DFT results

Task: estimate the r²SCAN+rVV10 on rescaled r²SCAN geometries result for F(i) in molybdenum phosphide (P-6m2) (p(F2) = 1 bar, compound formation neglected) (remark: not checked against measurements).
Answer: common logarithm of the equilibrium F-to-host atom ratio in solid solution at 100 °C -12.5, common logarithm of the equilibrium F-to-host atom ratio in solid solution at 400 °C -9.1 and common logarithm of the equilibrium F-to-host atom ratio in solid solution at 800 °C -7.5